* Cu3La [#166]: r2SCAN (remark: metallic, and in good metals electrons carry most of the heat) κe (Wiedemann–Franz, 300 K) 23 W m-1 K-1, bulk-to-shear modulus ratio 2.98, vl 4.04 km s⁻¹, shear wave velocity 1.94 km s⁻¹, average acoustic velocity 2.18 km s⁻¹, T_Debye 245 K, lower limit of lattice thermal conductivity 0.63 W m-1 K-1
* Sr3Mg4Ge4 [Immm]: r2SCAN ε2^inter(0.5 eV) 1.5, ε2^inter(0.75 eV) 1.7, ε2^inter(1 eV) 2.0, ε2^inter(1.25 eV) 3.8, ε2^inter(1.5 eV) 8.2, ε2^inter(2 eV) 18
* Ba2O11P2TeZn2 [#14]: r2SCAN formation energy -2.42 eV per atom
* hafnium ditelluride [#186]: r2SCAN+rVV10 plasma energy ħω_p 1.03 eV, r.m.s. Fermi speed 2.96 ×10⁵ m/s, ρλ 163 ×10⁻¹⁶ Ω m², smallest intraband plasma frequency 0.27 eV, highest plasma frequency ωp in any direction 1.24 eV, ρλ product along the best axis 112 ×10⁻¹⁶ Ω m²